DFT results

NiGe in P2_13 | HSE (remark: doubtful: it includes the strain energy of another functional's geometry) | ΔEf: -0.19 eV atom⁻¹
KIrSe2 in R-3m | DFT-LDA (remark: without LO-TO splitting) | highest Γ-point phonon frequency: 226 cm⁻¹
SnAu4Sb in P4mm | HSE | lowest q = 0 optical phonon frequency ν_opt (minus sign if imaginary): 28.82 cm⁻¹
Hf2Ba3Se7 in I4/mmm | DFT-LDA (remark: doubtful: it includes the strain energy of another functional's geometry) | ΔEf: -1.79 eV atom⁻¹
Pb5SSe2Te2 in R-3m, ordered R-3m structure with 43% unlike-atom pairs | MACE-MPA-0 (machine-learned potential) | c44: 31.35 GPa | ω_max(Γ) of the simulation cell: 215.4 cm⁻¹ | total energy minus that of the R-3m configuration in which 29% of pairs are unlike: -1.840 meV per atom | Poisson's ratio from the Hill-averaged bulk and shear moduli: 0.282 | longitudinal sound velocity vl (polycrystalline): 3.015 km s⁻¹ | polycrystalline shear wave velocity: 1.662 km s⁻¹
BaSiCl6 in Fm-3m | rSCAN | computed lowest direct bandgap: 3.492 eV
C6H6Cl6FeO9Ru2 in P-1, P = 0.5 GPa | r2SCAN+rVV10 | max. atomic spin moment ms: 3.498 μ_B
GaIn2Mg3Ba3 in P-62m | GGA-PBEsol | density of states N(E) averaged over approximately EF ± 0.2 eV: 0.850 states/eV per atom
InFeZr2 in P4/mmm | r²SCAN (remark: doubtful: it relaxed to a cell whose proportions differ from the given one's by over 8%) | ΔEf: -0.24 eV atom⁻¹
V3Ti3Ge5 in C2/m | GGA-PBE | max. atomic spin moment ms: 0.000 μ_B
CoPt3Ni4 in Imm2 | HSE (remark: doubtful: it includes the strain energy of another functional's geometry) | ΔEf: -0.28 eV atom⁻¹
GaIn3BP5 in R3m, fixed In3GaBAs5 cell | GGA-PBEsol | density of states N(E) averaged over approximately EF ± 0.2 eV: 0.035 states/eV per atom